* tetragonal germanium ditelluride in I$\bar{4}$2d: r2SCAN+rVV10 E$_{form}$ -0.02 eV per atom
* tetragonal As1 B2 P1 in I$\bar{4}$2d: DFT (r2SCAN) crystal density 4.19 g/cm^3, decomposition energy (negative if stable) 17 meV atom⁻¹, cohesive energy per atom 4.95 eV per atom
* kotulskite (palladium monotelluride) in P6$_3$/mmc, (10$\bar{1}$0) surface: BEEF-vdW, on RPBE's structures E$_{ads}$(H) from BEEF-vdW 0.32 eV, E$_{ads}$(S) from BEEF-vdW 0.33 eV, BEEF-vdW adsorption energy difference (H minus S) -0.01 eV
* FeNi3Be2 in P4/mmm, (103) surface: DFT (r2SCAN) E$_{surf}$ 2.50 J/m^2
* tetragonal Ge1 Nd1 Ti1 in P4/nmm: DFT (r2SCAN) (remark: 4f levels left out) calculated band-gap energy 0.00 eV
* tetragonal Ga2 P1 Sb1 in P$\bar{4}$m2: hybrid DFT (HSE06) net magnetization 0.00 μB per atom
* K2AuSb in Cmcm: hybrid DFT (HSE06) calculated direct band gap 1.59 eV
* tetragonal Cd1 S1 Se4 Zn4 in I$\bar{4}$: r2SCAN+rVV10 crystal density 5.26 g/cm^3, decomposition energy (negative if stable) 12 meV atom⁻¹, cohesive energy per atom 3.02 eV per atom
* triclinic Ba8 Ca7 Cd1 F56 Mo8 (011) in P1: r2SCAN+U E$_{surf}$ 0.50 J/m^2
* YCuTe2 in P2/m, (100) surface: r2SCAN+rVV10 semilocal EA 4.72 eV, ionization potential (semilocal DFT) 5.06 eV
* rhombohedral sodium hexabromorhenate in R$\bar{3}$: r2SCAN+rVV10 crystal density 4.63 g/cm^3, decomposition energy (negative if stable) -19 meV atom⁻¹, cohesive energy per atom 3.17 eV per atom
* Y7Cu16FeO32 in C2: r2SCAN+U crystal density 6.11 g/cm^3, decomposition energy (negative if stable) 20 meV atom⁻¹
* monoclinic C8 Ir1 Nb15 in Cm, isolated Ir impurity: DFT (r2SCAN) enthalpy of solution of the dopant 0.96 eV, dopant solution energy at the solubility limit 2.16 eV, volume change per dopant atom -4.7 Å3, binding energy of the impurity-vacancy pair 1.21 eV
* tetragonal Ta1 W7 in P4/mmm, point defect H$_{i}$: DFT (r2SCAN) H binding energy (one added atom) -0.60 eV, effective volume of one added hydrogen atom 2.8 Å3, net cell magnetic moment change ΔM for one added H atom 0.00 μ_B
* cubic Ag1 Au7 (111) in Fm$\bar{3}$m: the study of adsorption in HSE06 (starting from r2SCAN's structures) HSE06 adsorption energy of H 0.138 eV, adsorption energy E$_{ads}$ of CO calculated with the HSE06 hybrid functional -0.14 eV, difference in adsorption energy (H minus CO) at the HSE06 level 0.28 eV
* monoclinic Bi16 Ca1 Ni7 O48 in C2/m: r2SCAN+U crystal density 8.23 g/cm^3, decomposition energy (negative if stable) 22 meV atom⁻¹, electronic DOS g(E$_F$) 0.02 per eV per atom
* tetragonal Al1 Cu2 In1 S4 in I$\bar{4}$: r2SCAN+rVV10 E$_{form}$ -0.80 eV per atom
* rhombohedral Cd1 Hg1 Se1 Te1 in R3m: derived from HSE06, and from the study of doping limits (r2SCAN+rVV10, against HSE06's band edges) width of the Fermi-level window between the doping limits 1.28 eV
* hexagonal Mo15 Se19 in P6$_3$/m: DFT (r2SCAN) K$_0$ 36 GPa
* monoclinic As1 Cd2 P3 Si2 in C2: evGW0 from r2SCAN lowest direct quasiparticle bandgap at the evGW₀ level 2.09 eV
* tetragonal In1 Li1 Se4 Si1 in I$\bar{4}$: r2SCAN+rVV10 net magnetization 0.00 μB per atom
* YMoN2 in P63/mmc: DFT (r2SCAN) shear modulus 66 GPa, modulus of elasticity in tension 181 GPa
* orthorhombic Ca1 O6 Sn1 Ti2 in Pmn2$_1$: hybrid DFT (HSE06) calculated direct band gap 2.07 eV
* monoclinic As1 Hf2 Ni1 in P2$_1$/m: DFT (r2SCAN) crystal density 11.95 g/cm^3, decomposition energy (negative if stable) -34 meV atom⁻¹, cohesive energy per atom 5.92 eV per atom, electronic DOS g(E$_F$) 0.54 per eV per atom